First-principles data

When YAu in #63 is calculated with PET-OMat-S (machine-learned potential) (remark: without LO-TO splitting), the top zone-centre optical mode is 153 1/cm.

We ran HSE on Pt6InAl in P4/mmm (remark: without LO-TO splitting) and found that its top zone-centre optical mode is 245 1/cm.

We ran GGA-PBEsol on In4NAs3 in #160 (biaxial ε_∥ = -0.8%, (0001) plane) (remark: without LO-TO splitting) and found that its top zone-centre optical mode is 486 1/cm.

When GeZr2S3Se3 in P3m1 (-1.5% biaxial strain in the (10-10) plane) is calculated with rVV10 (remark: without LO-TO splitting), the top zone-centre optical mode is 320 1/cm.

We ran r²SCAN on MnRuPtAl in F-43m (remark: without LO-TO splitting) and found that its top zone-centre optical mode is 300 1/cm.

We ran GGA-PBEsol on ordered CaHg0.5Zn0.5Se2 in #160 (remark: without LO-TO splitting) and found that its top zone-centre optical mode is 261 1/cm.

We ran HSE on Al3Pt in #221 (remark: without LO-TO splitting) and found that its top zone-centre optical mode is 347 1/cm.

We ran GGA-PBEsol on HfCuZn4 in P6/mmm (remark: without LO-TO splitting) and found that its top zone-centre optical mode is 242 1/cm.

When Li2PdF3Cl in #38 is calculated with GGA-PBEsol (remark: without LO-TO splitting), the top zone-centre optical mode is 515 1/cm.

When TaMo4 in #166 is calculated with r²SCAN (remark: without LO-TO splitting), the top zone-centre optical mode is 247 1/cm.

When PtSi4C4Sn in #156 (biaxial ε_∥ = +1.5%, (11-20) plane) is calculated with r²SCAN (remark: without LO-TO splitting), the top zone-centre optical mode is 883 1/cm.

When CsKTe in #166 is calculated with DFT-LDA (remark: without LO-TO splitting), the top zone-centre optical mode is 122 1/cm.

When ordered AlP0.25Sb0.75 in #121 is calculated with vdW-DF2 (remark: without LO-TO splitting), the top zone-centre optical mode is 348 1/cm.

When CoNi5 in P4/mmm (-1.6% uniaxial strain along [110]) is calculated with GGA-PBEsol (remark: without LO-TO splitting), the top zone-centre optical mode is 301 1/cm.

When InGa2TeSe2 in #156 (biaxial ε_∥ = +1.2%, (0001) plane) is calculated with r²SCAN+D3(BJ) (remark: without LO-TO splitting), the top zone-centre optical mode is 288 1/cm.

When CuAu-ordered CuAlSe2 (under uniaxial strain of +1.6% in the [110] direction) is calculated with vdW-DF-cx (remark: doubtful: differences from other cells or methods may come from unequal k-meshes, smearings or other settings; without LO-TO splitting), the top zone-centre optical mode is 370 1/cm.

We ran GGA-PBEsol on Mg3ZnSeTe3 in Cm (remark: without LO-TO splitting) and found that its top zone-centre optical mode is 288 1/cm.

We ran PET-OMat-S (machine-learned potential) on B19 WIr (biaxial ε_∥ = -0.75%, (100) plane) (remark: without LO-TO splitting) and found that its top zone-centre optical mode is 185 1/cm.

We ran GGA-PBEsol on Ga4NP3 in #25 (remark: without LO-TO splitting) and found that its top zone-centre optical mode is 547 1/cm.

We ran r²SCAN on Ca6ZrO8 in #225 (remark: without LO-TO splitting) and found that its top zone-centre optical mode is 608 1/cm.

When Cd2SnSSe2 in #156 (at the lattice parameters of Cd2ZnSSe2) is calculated with MACE-MPA-0 (machine-learned potential) (remark: without LO-TO splitting), the top zone-centre optical mode is 281 1/cm.

When Ag2HgSiSe3Te in #8 (biaxial ε_∥ = -0.75%, (001) plane) is calculated with PET-OMat-S (machine-learned potential) (remark: without LO-TO splitting), the top zone-centre optical mode is 378 1/cm.

We ran GGA-PBEsol on ordered EuHf0.5Zr0.5P2 in #10 (remark: not the ground state; without LO-TO splitting) and found that its top zone-centre optical mode is 329 1/cm.

When Mo4Ir3Pt in Cmm2 is calculated with GGA-PBEsol (remark: without LO-TO splitting), the top zone-centre optical mode is 233 1/cm.